Computed values

With DFT-r2SCAN, we obtain for Ag_Au (7-fold site) in Au3 Sb2 Sn2 (C2/m) (1 in 12) a mean density of states in a window of roughly ±0.4 eV centred on EF of 0.405 states/eV per atom.
Calculations on Zn_Ge in Ca3 Ge4 Ru4 (I-43m) (1 in 12) with DFT-r2SCAN yield a mean density of states in a window of roughly ±0.4 eV centred on EF of 0.521 states/eV per atom.
Calculations on Pt_Rh in C15 LaRh2 (Fd-3m) (1 in 16) with r²SCAN+rVV10 (remark: doubtful) yield a mean density of states in a window of roughly ±0.4 eV centred on EF of 0.549 states/eV per atom.
Calculations on a neutral Zr vacancy (next to 3 Ni, 6 Si and 5 Zr) in Zr4NiSi4 (C2/m) (27-atom cell) with OFR2 (remark: doubtful: the average over energy may be far from the value at the Fermi level itself, and can even change the other way) yield a mean density of states in a window of roughly ±0.4 eV centred on EF of 0.489 states/eV per atom.
Calculations on Ni_Co in delafossite PdCoO2 (R-3m) (1 in 7) with DFT-r2SCAN yield a mean density of states in a window of roughly ±0.4 eV centred on EF of 0.242 states/eV per atom, a spin polarisation of the electronic states near the Fermi level of 32.26 %, a total spin magnetic moment of the cell of 1.66 μ_B and a largest on-site spin moment of 1.315 μ_B.
With HSEsol, we obtain for neutral V_P in In1 P1 Y2 (R-3m) (28-atom cell) a mean density of states in a window of roughly ±0.4 eV centred on EF of 0.410 states/eV per atom.
Calculations on Ir9 Ni1 Ru2 (P4/mmm) with DFT-PBEsol yield a mean density of states in a window of roughly ±0.4 eV centred on EF of 0.979 states/eV per atom.
Calculations on Ta_Ir in Ir (iridium) (1 in 27) with HSE03 yield a mean density of states in a window of roughly ±0.4 eV centred on EF of 0.673 states/eV per atom.
With DFT-r2SCAN, we obtain for Mo1 Sn2 (I4/mcm) a mean density of states in a window of roughly ±0.4 eV centred on EF of 0.443 states/eV per atom.
With DFT-r2SCAN, we obtain for Zn substituting for Ga in Ca2Cu3Ga2 (C2/m) (1 in 8) a mean density of states in a window of roughly ±0.4 eV centred on EF of 0.435 states/eV per atom.
Calculations on Ga_In (11-fold site) in Ag3 In3 Ni4 (P-3m1) (1 in 9) with DFT-HSE06 yield a mean density of states in a window of roughly ±0.4 eV centred on EF of 0.378 states/eV per atom.
With DFT-r2SCAN, we obtain for Pd_Co in Heusler TaCo2Al (1 in 16) a mean density of states in a window of roughly ±0.4 eV centred on EF of 0.185 states/eV per atom, a spin polarisation of the electronic states near the Fermi level of 90.00 %, a total spin magnetic moment of the cell of 17 μ_B and a largest on-site spin moment of 1.287 μ_B.
With DFT-HSE06, we obtain for Ge_C in C2 Mo1 Ta1 (P-3m1) (1 in 18) a mean density of states in a window of roughly ±0.4 eV centred on EF of 0.384 states/eV per atom.
With DFT-HSE06, we obtain for Al2 Rh1 Ru1 (Fm-3m) (remark: doubtful) a mean density of states in a window of roughly ±0.4 eV centred on EF of 0.242 states/eV per atom.
Calculations on In_Pd in Pd2 Pt1 Zn3 Zr3 (P31m) (1 in 6) with HSE12 yield a mean density of states in a window of roughly ±0.4 eV centred on EF of 0.443 states/eV per atom.
Calculations on neutral Sb_P in SbP (antimony phosphide) (P-1) (36-atom cell) with r²SCAN+rVV10 (remark: doubtful: the cells may differ in a second way, such as a distortion that only some of them made, so their differences needn't come from the stated change) yield a mean density of states in a window of roughly ±0.4 eV centred on EF of 0.157 states/eV per atom.